PBEsol against the same mixture relaxed again predicts that Zn8Si18O41(BO3)2 (space group C2) (compare: mixture) has an energy in PBEsol above the mixture of its competing phases of 32 meV per atom.